DFT results

reaction MoHCp(CO)3* → MoH(cyclo[CCHCHCHCH])(CO)3* + H* on Mo(110) | RPBE//rev-vdW-DF2 (remark: a much lower path may exist; it probably has a faster way to split) | activation energy from the adsorbed reactant 2.03 eV | apparent activation barrier, referenced to the gas-phase reactant -0.86 eV
SiH2(NHtBu)2 adsorbed on a free monolayer of h-BN, coverage 0.74 per nm², intact | rev-vdW-DF2//r2SCAN+rVV10 (remark: not checked against measurements) | ΔE_ads (negative means binding) -0.61 eV
neutral loss of OH on electron ionization of gaseous HfF3(OH) (products: HfF3⁺ + OH + 2 e⁻) | PBE0-D3(BJ)//ωB97X-D3(BJ) (remark: not checked against measurements) | 0 K thermochemical limit for the reaction 13.67 eV
bilayer-stepped 4H-SiC(000-1), otherwise H-saturated, reaction C2H5* → H* + C2H4(g) (β-hydride elimination; the group's β H atom goes to the Si atom that bore the alkyl) at two neighbouring atoms of a step's edge (Si-C2H5 and Si-H), slab model with a 2.62 nm² lateral cell | r2SCAN+rVV10 | H-Si bond length of the newly formed bond in the product 1.50 angstrom
α-quartz SiO2 (P3221), Sn on Si's site next to interstitial O, charge +1, spin 1/2, about C1 symmetry, nucleus: O with 1 O at 1.32 Å and 1 Sn at 2.20 Å, part of the defect and with the most spin | r2SCAN on HSE06 geometries (remark: in a test radical the isotropic part was over 25% off the all-electron value) | isotropic ¹⁷O hyperfine constant A_iso -74.1 MHz | b(¹⁷O) in A∥ = a + 2b -98.1 MHz
vacuum-separated ZrO2 (100) slab containing 6 cation layers and constructed from the monoclinic structure (space group P21/c), 4 H2O adsorbed on each surface per 28 Å² cell | HSE06 on r2SCAN+rVV10 geometries (remark: the same calculation in r2SCAN+rVV10 missed its lab check) | specific surface energy (mean of both faces, relative to the crystal and free H2O at 0 K) -0.6 J/m² | total-energy change on adsorption per H2O added to the pristine slab (negative if stabilizing) -0.965 eV
single gas-phase pair of neutral N and Lu atoms, lowest-energy electronic solution found, interaction potential in units of the bare nucleus–nucleus Coulomb energy | scalar-relativistic r2SCAN (remark: not checked against measurements) | V(r)/[Z₁Z₂e²/(4πε₀r)] at a separation of 0.5 Å 0.0517 | V(r)/[Z₁Z₂e²/(4πε₀r)] at a separation of 0.6 Å 0.0342 | V(r)/[Z₁Z₂e²/(4πε₀r)] at a separation of 0.7 Å 0.0224 | V(r)/[Z₁Z₂e²/(4πε₀r)] at a separation of 0.8 Å 0.0144 | V(r)/[Z₁Z₂e²/(4πε₀r)] at a separation of 0.9 Å 0.00908 | V(r)/[Z₁Z₂e²/(4πε₀r)] at a separation of 1 Å 0.00564
reaction Al(CH3CH(CH2)CH3)2(Me-amd)* → Al(CH3CH(CH2)CH3)(Me-amd)* + CH3CH(CH2)CH3* on Al-terminated RuAl(100), Me-amd: N,N'-dimethylacetamidinate | harmonic transition-state theory on r2SCAN+rVV10//rev-vdW-DF2 (remark: the same calculation in rev-vdW-DF2 missed its lab check on barriers) | log₁₀ of the forward rate constant kf (s⁻¹) at 200 °C 7.0 | log₁₀ of the forward rate constant kf (s⁻¹) at 300 °C 8.2 | log₁₀ of the forward rate constant kf (s⁻¹) at 400 °C 9.0 | log10 of the reverse reaction rate per site in s⁻¹ at unit coverages and 300 °C 8.7 | log₁₀ of the surface reaction probability per collision from the gas phase at 300 °C 0.0
hydrogen-passivated Si0.5Ge0.5(100)-2×1 surface (one H on each dimer atom), C atom (in CO; bonded to O, and to Si and Ge of the surface) of reacted CO (inserted into a surface Ge-Si bond), areal coverage of 0.82 per square nanometer | r2SCAN ΔSCF on r2SCAN+rVV10 geometries (remark: not checked against measurements; one random arrangement of the alloy; other products may be lower; less sure, as electrons probably drifted into a level that the hole pulls down) | C 1s BE shift (reference: C attached to O in CO vapor) -6.13 eV | C 1s core-level shift minus its initial-state part, relative to C bonded to O in gas-phase CO -5.75 eV
AB-type thermal ALD cycle (A = RuH2(PF3)4, B = SiH2I2) for RuSi on the Ru/Si termination of CsCl-type RuSi(110), doses: 10 Pa for 2 s then 100 Pa for 10 s, with 5 s purges | a mean-field microkinetic model on rev-vdW-DF2 (worse than guessing on published processes) (remark: this model missed its lab check; growth from the precursor alone may be false; some by-products' volatility is assumed; no growth of RuSi; that may be false, as this functional puts deposition too far uphill) | net Ru deposition per ALD cycle at 100 °C 0.14 atoms/nm² | net Si deposition per ALD cycle at 100 °C 0.20 atoms/nm²
hydroxylated bixbyite In2O3(111) surface with 3.4 bridging OH/nm², band of the antisymmetric deformation of CH3 bonded to Si (6 modes per cell) at the reacting site after the step O-H* + SiMe3(NMe2) → O-SiMe3* + HNMe2, computational cell 1.8 nm² in area | rev-vdW-DF2 (remark: not checked against measurements; the product may have lower forms) | infrared intensity I⊥ (per cell, field perpendicular to the surface plane) 6.8 km/mol
Ga2O3 in the amorphous state, O atom (neighbours Ga at 1.87 Å (which has 4 O), Ga at 1.91 Å (4 O), Ga at 1.93 Å (5 O); 2.3 Å from the defect) at an O vacancy (charge +2; the missing O was bonded to 3 Ga; nearest metals Ga at 2.0 Å, Ga at 2.1 Å, Ga at 2.7 Å, Ga at 3.0 Å and Ga at 3.0 Å), 1 eV broadening, energies calibrated against the measured ZnO peak | r2SCAN with a full core hole (remark: not checked against measurements; a learned potential made the glass) | O K-edge σ_abs at peak 1 of 2 1.61 Mb | O K-edge absorption cross section at the 2nd of 2 peaks 1.00 Mb
clean GaN(0001)-(2×2) with Ga adatoms, reaction GaCl(g) → GaCl* (adsorption of a growth species), slab model with a 1.05 nm² lateral cell | RPBE//r2SCAN+rVV10 (remark: not checked against measurements) | energy of the adsorbed system relative to the separated surface and adsorbate -1.07 eV
bare Cu(111) slab, HfCl4 adsorbed on a full inhibitor layer of acetic acid (bound by AcOH → C2H3O2* + ½ H2; 6.7 per nm²), less one molecule per cell,, 1.48 nm² of surface per supercell | transition-state theory on rev-vdW-DF2//r2SCAN+rVV10 (remark: not checked against measurements; the inhibitors move aside, over an unknown barrier; with estimated vibrations) | Arrhenius E_des for intact molecular desorption at 250 °C 1.76 eV | base-10 logarithm of the rate constant for desorption of the intact molecule in s⁻¹ at 150 °C -4.2 | base-10 logarithm of the rate constant for desorption of the intact molecule in s⁻¹ at 250 °C -0.1 | base-10 logarithm of the rate constant for desorption of the intact molecule in s⁻¹ at 350 °C 2.6
HfCl4 adsorption on TiN(111) carrying a complete F overlayer in the positions of the next N plane, undissociated, 1.08 molecules/nm² | rev-vdW-DF2 (remark: not checked against measurements; an idealized termination; at best metastable, as a reacted form is lower in r2SCAN+rVV10) | ΔE_ads (negative means binding) -0.35 eV
interstitial O in amorphous In-Ga-Zn oxide (In:Ga:Zn = 5:1:6), at a site where it rests at charge 0 as a peroxide ion, with O bonded to Zn at 1.97 Å, Zn at 1.99 Å, and O bonded to In at 2.15 Å, In at 2.24 Å | DD-PBE0 (remark: a learned potential made the glass; not checked against measurements, and a related check on crystals missed; one site in one model) | (0/-2) charge transition level below the CBM 0.75 eV | (0/-2) charge transition level above the VBM 2.22 eV